Formula; Space group; Case; Functional; Onset of strong absorption (10 per μm) [eV]; Reflectance at 589 nm [%]; Refractive index at 589 nm; Extinction coefficient at 589 nm; Refractive index at 193 nm; Extinction coefficient at 193 nm; observed
cotunnite HfO2; Pnma; +2% uniaxial strain along [010]; DSH; 7.154; 13.61; 2.169; 0.000; 2.629; 0.008; unstrained HfO2 (phase not stated): refractive index 2.08 (at 600 nm, 298 K)